First-principles data

crystal	symmetry	method	EFG Vzz (Rb) [×10²¹ V/m²]	EFG Vzz (Pu) [×10²¹ V/m²]	EFG Vzz (O) [×10²¹ V/m²]	EFG asymmetry parameter η at the O site	unsigned quadrupole coupling constant (QCC) of O [MHz]	highest nuclear quadrupole resonance frequency of oxygen [MHz]
RbPuO3	Pm-3m	r2SCAN+U	0.00	0.00	5.74	0.00	3.55	1.07